DFT results

monoclinic HfO2 (P21/c), Sr on Hf's site next to W on Hf's site, charge -1, spin 1/2, about C1 symmetry, nucleus: Hf with 7 O at 2.03 to 2.24 Å, 3.55 Å from the atom with the most spin
functional: r2SCAN on HSE06 geometries
local spin population from Voronoi analysis: 0.001 electrons

GaN, As–P complex (As_N–P_N), charge +1, spin 1/2, about C1 symmetry, nucleus: Ga with 2 N at 1.87 Å, 1 P at 2.23 Å and 1 As at 2.30 Å, 2.3 Å from the atom with the most spin
functional: PBEsol on HSE06 geometries
local spin population from Voronoi analysis: 0.051 electrons

hexagonal La₂O₃, Ni atom occupying a La lattice site, charge -2, spin 1/2, about C1 symmetry, nucleus: La with 7 O at 2.33 to 2.98 Å, 3.51 Å from the atom with the most spin, mean of 2 alike
functional: r2SCAN on HSE06 geometries
local spin population from Voronoi analysis: 0.000 electrons

4H-SiC, interstitial Au atom, 4H polytype, charge 0, spin 1/2, about C1 symmetry, nucleus: C with 4 Si at 1.79 to 1.90 Å, 1.79 Å from the atom with the most spin
functional: r2SCAN on HSE06 geometries
remark: this charge is never the stable one
local spin population from Voronoi analysis: 0.048 electrons

GaP, Li atom occupying a Ga lattice site, charge -1, spin 1/2, about C3v symmetry, nucleus: Ga with 4 P at 2.36 to 2.37 Å, 4.39 Å from the atom with the most spin, mean of 3 alike
functional: r2SCAN on HSE06 geometries
local spin population from Voronoi analysis: -0.001 electrons

diamond cubic Si (Fd-3m), Bi on Si's site next to a vacancy of Si, charge -1, spin 1, about C3v symmetry, nucleus: Si with 4 Si at 2.36 to 2.37 Å, 2.36 Å from the atom with the most spin, mean of 6 alike
functional: DD-PBE0 on HSE06 geometries
local spin population from Voronoi analysis: 0.037 electrons

monoclinic ZrO₂, Cl–Hf complex (Cl_O–Hf_Zr), charge 0, spin 1/2, on the O site with 3 Zr at a mean 2.09 Å, about C1 symmetry, nucleus: Cl with 1 Hf at 2.42 Å, 2 Zr at 2.44 to 2.59 Å and 3 O at 2.65 to 2.70 Å, part of the defect, 2.44 Å from the atom with the most spin
functional: PBEsol on HSE06 geometries
local spin population from Voronoi analysis: 0.013 electrons

α-quartz SiO₂ (P3₂21), Ag atom occupying a Si lattice site, charge +1, spin 1, about C1 symmetry, nucleus: Si with 4 O at 1.59 to 1.70 Å, 1.7 Å from the atom with the most spin, mean of 2 alike
functional: PBEsol on HSE06 geometries
remark: a lower, rearranged state exists; may be spin-contaminated
local spin population from Voronoi analysis: -0.005 electrons